Calculated properties

| Compound | Symmetry | Theory | Formation energy [eV per atom] | measured |
|---|---|---|---|---|
| rhombohedral bismuth ferrite | R3c | revPBE | -1.09 | - |
| tetragonal bismuth oxybromide | P4/nmm | rVV10 | -1.24 | formation enthalpy = -297 kJ/mol |